DFT results

We ran PET-MAD-S 1.6 (machine-learned potential) on the (110) surface of Au2CuSn4 (space group C2/m) (11.6 Å film) and found that its surface energy σ is 0.7 J m-2.
When the (110) surface of K3ReH6 (space group Fm-3m) (9.0 Å film) is calculated with PBEsol+SOC (remark: doubtful), the surface energy σ is 0.4 J m-2.
When a (001)-oriented surface of CaPtGe (space group P2<sub>1</sub>/c) (7.0 Å film) is calculated with PET-OMAD-S (machine-learned potential), the surface energy σ is 1.2 J m-2.
When a (010)-oriented surface of Ba<sub>2</sub>Cu<sub>3</sub>O<sub>5</sub> (space group Immm) (7.9 Å film) is calculated with DFT (r2SCAN), the surface energy σ is 0.8 J m-2.
When the (11-20) surface of Fe2CoNi3 (space group P-3m1) (3.7 Å film) is calculated with hybrid DFT (HSE06) (remark: doubtful: it includes the strain energy of another functional's geometry), the surface energy σ is 1.7 J m-2.
When a (010)-oriented surface of ScZr<sub>2</sub>Au<sub>6</sub> (space group C2/m) (15.3 Å film) is calculated with PET-MAD-S 1.6 (machine-learned potential), the surface energy σ is 1.2 J m-2.
We ran hybrid DFT (HSE06) on a (100)-oriented surface of V<sub>8</sub>Cr (space group I4/mmm) (4.4 Å film) (remark: doubtful: it includes the strain energy of another functional's geometry) and found that its surface energy σ is 2.6 J m-2.
When the (001) surface of Al2MoO6 (space group P42/mnm) (17.1 Å film) is calculated with r2SCAN-L (remark: doubtful: it includes the strain energy of another functional's geometry), the surface energy σ is 1.5 J m-2.
When a (0001)-oriented surface of corundum-type indium oxide (9.7 Å film) is calculated with PBEsol+D3(BJ) (remark: doubtful: it includes the strain energy of another functional's geometry), the surface energy σ is 1.6 J m-2.
We ran r2SCAN+D3(BJ)-ATM on a (001)-oriented surface of VCu<sub>2</sub> (space group I4/mmm) (11.3 Å film) and found that its surface energy σ is 2.2 J m-2.
We ran hybrid DFT (HSE06) on a (10-10)-oriented surface of BaCaF<sub>2</sub> (space group R-3m) (3.8 Å film) (remark: doubtful: it includes the strain energy of another functional's geometry) and found that its surface energy σ is 0.4 J m-2.
We ran DFT (LDA) on a (010)-oriented surface of In<sub>2</sub>AlN<sub>2</sub>P (space group Imm2) (10.0 Å film) (remark: doubtful: it includes the strain energy of another functional's geometry) and found that its surface energy σ is 0.3 J m-2.
We ran DFT (PBEsol) on a (110)-oriented surface of Fe<sub>3</sub>Co<sub>3</sub>Ni (space group I4mm) (8.7 Å film) and found that its surface energy σ is 2.9 J m-2.
We ran MACE-MPA-0 (machine-learned potential) on a (11-20)-oriented surface of Ga<sub>5</sub>N<sub>2</sub>As<sub>2</sub>Sb (space group R3m) (7.4 Å film) and found that its surface energy σ is 0.1 J m-2.
When a (10-10)-oriented surface of CoNiAs (space group P-62m) (10.4 Å film) is calculated with MACE-MPA-0 (machine-learned potential), the surface energy σ is 1.3 J m-2.
When the (100) surface of Ga2AlN2P (space group Imm2) (5.1 Å film) is calculated with PET-MAD-S 1.6 (machine-learned potential), the surface energy σ is 1.2 J m-2.
We ran DFT (PBEsol) on a (111)-oriented surface of AuCu3-type YbSn<sub>3</sub> (10.7 Å film) and found that its surface energy σ is 0.6 J m-2.
When a (100)-oriented surface of CuSn<sub>2</sub> (space group Pnma) (8.0 Å film) is calculated with SG4 (remark: doubtful: it includes the strain energy of another functional's geometry), the surface energy σ is 0.8 J m-2.
When a (10-10)-oriented surface of ScCoGe (space group P-62m) (5.5 Å film) is calculated with HSE12s (remark: doubtful: it includes the strain energy of another functional's geometry), the surface energy σ is 0.5 J m-2.
We ran mBEEF on a (100)-oriented surface of Al<sub>2</sub>BP<sub>2</sub>As (space group I-4m2) (3.6 Å film) (remark: doubtful: it includes the strain energy of another functional's geometry) and found that its surface energy σ is 0.6 J m-2.
We ran vdW-DF2 on a (100)-oriented surface of CoPt<sub>8</sub> (space group I4/mmm) (8.2 Å film) (remark: doubtful: it includes the strain energy of another functional's geometry) and found that its surface energy σ is 1.3 J m-2.
When a (101)-oriented surface of Sr<sub>2</sub>Ag (space group I4/mcm) (13.2 Å film) is calculated with PET-MAD-S 1.6 (machine-learned potential), the surface energy σ is 0.5 J m-2.
When a (100)-oriented surface of Ca<sub>2</sub>CrN<sub>3</sub> (space group P-1) (14.1 Å film) is calculated with optB86b-vdW (remark: doubtful: it includes the strain energy of another functional's geometry), the surface energy σ is 1.3 J m-2.
We ran MACE-MPA-0 (machine-learned potential) on a (100)-oriented surface of Co<sub>3</sub>Ga<sub>2</sub>Ge<sub>2</sub> (space group Immm) (3.9 Å film) and found that its surface energy σ is 1.1 J m-2.